Simulation summary

ωB97X-D3(BJ) predicts that the gas-phase protolysis WH2Cp2 + CH3SH → WH(CH3S)Cp2 + H2 has an activation entropy at 298 K and 1 bar (from separated reactants, singlet path) of -153.0 J/(mol K) and a zero-point contribution to the activation enthalpy (from separated reactants, singlet path) of -3.7 kJ/mol. PBEsol ΔSCF on r2SCAN+rVV10 geometries predicts that a surface Ti atom (bonded to 8 Si, and to S of the adsorbate; 0.1 Å below the adsorbate-free surface's top heavy atom) beside reacted SOCl2 (split into S (on Si and Ti), O (on Si and Ti) and 2 × Cl (on Ti)) on clean C54 TiSi₂(001) surface (surface coverage 0.64 nm⁻²) (remark: its lab check passed, but had no case like this; the thin slab distorts; the surface is metastable, as it has a lower form; its calibration, in a metal, may not carry over; other products may be lower) has a core-level Ti 2p3/2 binding energy (from the Fermi level, calibrated to one measured line) of 453.79 eV. r2SCAN+rVV10 predicts that an N atom (in a molecule with no bond to the surface; bonded to 2 H and C; accepting an H bond from O, donating an H bond to O) of intact adsorbed BuNH2 on hydroxyl-terminated α-Al₂O₃(0001) at a bridging OH coverage of 15.3 nm⁻² (surface coverage 0.73 nm⁻²) has a shortest bond length N-H of 1.01 Å, a longest bond length N-H of 1.02 Å, a bond length N-C of 1.47 Å, a hydrogen-bond length from H to its acceptor (accepted from O) of 1.90 Å, a hydrogen-bond length from H to its acceptor (donated to O) of 2.27 Å and a height above the adsorbate-free surface's top heavy atom of 2.6 Å. harmonic transition-state theory on r2SCAN+rVV10//rev-vdW-DF2 gives the dissociation of adsorbed SiCl₂CH₃ to adsorbed CH₃ and SiCl₂ on Sc/Si-terminated ScSi(010) (c < a < b setting) (remark: the same calculation in rev-vdW-DF2 missed its lab check on barriers; only an estimate, as no saddle converged) a log10 of the forward rate constant in s⁻¹ (200 °C) of 6.9, a log10 of the forward rate constant in s⁻¹ (300 °C) of 8.2, a log10 of the forward rate constant in s⁻¹ (400 °C) of 9.0 and a log10 of the backward rate constant in s⁻¹ (300 °C, per site at unit coverages) of 9.6. r²SCAN gives chlorine replacing nitrogen in boron nitride [F4̄3m, cubic] (electrically neutral) an on-site force constant of Cl (softest direction) of 25.0 eV/Å², an on-site force constant of Cl (intermediate direction) of 29.6 eV/Å² and an on-site force constant of Cl (stiffest direction) of 30.7 eV/Å². r2SCAN on r2SCAN+rVV10 geometries predicts that a Cl atom (in Cl4Ta; bonded to Ta, and to 2 Co of the surface; one of 2 alike) of the adsorbed product of the step TaCl5 → TaCl4* + Cl* on bare (0001)-oriented cobalt surface (surface coverage 1.19 nm⁻²) (remark: the product may have lower forms) has a Bader charge of Cl (ground state) of -0.58 e, a Bader charge of Cl (with the core hole, counting its charge) of -0.04 e, an adsorbate's gain of Bader electrons with the core hole (which overstates the charge transfer) of 0.70 and a range of the initial-state Cl 2p3/2 shifts over the like atoms (highest less lowest) of 0.11 eV. r²SCAN gives nitrogen at the coincidence-site-lattice interface between copper (111) and tantalum-terminated rock-salt TaN(111) (one impurity atom per 0.72 nm², near-coincidence match of 13:9 surface cells, in-plane rotation 13.9°, misfit accommodated by straining TaN -2.3% and -2.3%) (remark: not checked against measurements; an idealized interface, with no sites tried inside the TaN; the partner has distorted; the conductor would break within itself first) a free-surface segregation energy from an interstitial site in bulk Cu (negative if bound) (solute on the Cu fracture surface) of -0.65 eV. G0W0@ωB97X-D3(BJ)//ωB97X-D3(BJ) gives gaseous MoCp2F (name: bis(cyclopentadienyl)fluoromolybdenum) (remark: not checked against measurements) a binding energy of occupied level 13 (counted from the highest, with levels of like energy grouped) of 12.8 eV, a binding energy of occupied level 14 (counted from the highest, with levels of like energy grouped) of 13.3 eV, a binding energy of occupied level 15 (counted from the highest, with levels of like energy grouped) of 13.5 eV, a binding energy of occupied level 16 (counted from the highest, with levels of like energy grouped) of 14.0 eV, a binding energy of occupied level 17 (counted from the highest, with levels of like energy grouped) of 14.0 eV and a binding energy of occupied level 18 (counted from the highest, with levels of like energy grouped) of 14.2 eV. r²SCAN gives a defect pair of hydrogen at an interstitial site and titanium replacing silicon in 4H-silicon carbide (Si_k site, net magnetic moment 0 μB when the charge is +1 and 1 μB when it is 0) (remark: one charge is never the lowest (negative U); such energies were too low in their lab check) a vertical emission energy if radiative (electron capture at charge +1) of 0.25 eV, a vertical photoionization energy (electron release from charge 0) of 1.39 eV, a vertical emission energy if radiative (hole capture at charge 0) of 1.22 eV and a vertical photoionization energy (hole release from charge +1) of 2.36 eV. r2SCAN ΔSCF on r2SCAN+rVV10 geometries predicts that an Al atom (bonded to 3 N, and to Ru of the surface) of intact adsorbed Al(NMe2)3 on H-covered Ru(0001) (θ = 1 ML, fcc sites) (surface coverage 0.99 nm⁻²) (remark: not checked against measurements; a bond of the surface opens) has a core-level Al 2p3/2 binding-energy shift (relative to Al bonded to 3 N in gaseous Al(NMe2)3, after adding the adsorbate-free surface's work function) of -0.86 eV, an initial-state part of the Al 2p3/2 shift (relative to Al bonded to 3 N in gaseous Al(NMe2)3, after adding the adsorbate-free surface's work function) of 1.39 eV and a final-state (screening) part of the Al 2p3/2 shift (relative to Al bonded to 3 N in gaseous Al(NMe2)3, after adding the adsorbate-free surface's work function) of -2.25 eV. rev-vdW-DF2//r2SCAN+rVV10 gives the reaction Ga(PMe3)* + 3 F* → GaF3(PMe3)(g) at the added Ga atom (originally bonded to 6 F) on GaF₃(011̄2) with one added GaF₃ unit (in-plane supercell area: 2.01 nm2) (remark: not checked against measurements; a state may be metastable) a desorption energy of the etch product of 2.59 eV. ωB97X-D3(BJ) predicts that gaseous Nb(O)HEt2 (name: diethylhydridooxoniobium) has a zero-point energy of 3.783 eV.